Computed values

Q: What does HSE06 hybrid DFT give for monoclinic Ga₂Al₃As₅ in Cm, #8?
A: The length of lattice vector a is 13.33 angstrom, the b lattice parameter is 4.020 angstrom, the lattice parameter c is 9.843 angstrom, the density is 4.306 g/cm^3, the average nearest-neighbor distance is 2.460 angstrom and the β (conventional cell) is 119.5 °.